DFT results

Experiment gives BaO (halite type, Fm-3m) a density of 6.02 g/cm³. With r2SCAN, we obtain for NiAs-type baria (initial structure: P63/mmc) a calculated density of 6.197 g/cm³, a ⟨d_NN⟩ of 2.742 Å, a lattice parameter a of 3.787 Å, a unit cell dimension c of 6.617 Å and a smallest separation between any barium atom and another atom of 2.742 Å.
With r2SCAN, we obtain for AuAlSe2 (P42/m) a calculated density of 5.433 g/cm³, a ⟨d_NN⟩ of 2.432 Å, a lattice parameter a of 6.091 Å and a unit cell dimension c of 6.291 Å.
As measured, PbTiO3 (P4mm) has a density of 7.9 g/cm³ (single crystal). Calculations on lead titanium oxide (PbTiO3) (R3c, no. 161) with PBEsol yield a calculated density of 8.173 g/cm³, a ⟨d_NN⟩ of 1.996 Å, a lattice parameter a of 5.561 Å, a unit cell dimension c of 13.79 Å and an average nearest-neighbor distance at the 6-coordinate Ti site of 1.985 Å.
Calculations on CaMgAu2Si (I-4m2) with r2SCAN yield a calculated density of 7.887 g/cm³, a ⟨d_NN⟩ of 2.735 Å, a lattice parameter a of 4.210 Å, a unit cell dimension c of 11.56 Å and an average nearest-neighbor distance at the 8-coordinate Si site of 2.788 Å.